Task: estimate the DFT (r2SCAN) result for CaPbHf$_{2}$O$_{6}$ (Imm2, No. 44) ((100)-plane biaxial strain: +2%).
Answer: strain energy 10.88 meV per atom and ⟨σ$_{∥}$⟩ (tension positive) 6.301 GPa

Task: estimate the DFT (PBEsol) result for InGa4As2Sb3 (Imm2) (+1% biaxial strain in the (001) plane).
Answer: strain energy 1.418 meV per atom and ⟨σ$_{∥}$⟩ (tension positive) 0.824 GPa

Task: estimate the DFT (PBEsol) result for Cu2ZnGeTe3S (Cm) (+3.6% uniaxial strain along [010]).
Answer: strain energy 7.070 meV per atom and uniaxial stress (tension positive) 2.571 GPa

Q: What does SevenNet-l3i5 (machine-learned potential) give for zinc-blende AlP (F-43m) (-1.6% biaxial strain in the (111) plane)?
A: The strain energy is 6.230 meV per atom and the ⟨σ$_{∥}$⟩ (tension positive) is -3.063 GPa.

Task: estimate the GFN1-xTB (tight binding) result for AlB3N4 (P-43m) (-1.5% uniaxial strain along [111]).
Answer: strain energy 2.672 meV per atom and uniaxial stress (tension positive) -7.954 GPa

Task: estimate the DFT (PBEsol) result for monoclinic ZnWO$_{4}$ (+2.4% strain along [001], no Poisson relaxation).
Answer: strain energy 5.405 meV per atom and uniaxial stress (tension positive) 6.468 GPa

Task: estimate the DFT (LDA) result for 3R-MoS2 (R3m) (+3.6% shear strain between [1-100] and [0001]).
Answer: strain energy 1.745 meV per atom and shear component of the stress tensor 0.965 GPa

Task: estimate the PET-OMat-S+D3(BJ) (machine-learned potential) result for CuGa$_{3}$As$_{2}$Te$_{2}$ (P$\bar{4}$m2, No. 115) ((110)-plane biaxial strain: -0.5%).
Answer: strain energy 0.386 meV per atom and ⟨σ$_{∥}$⟩ (tension positive) -0.469 GPa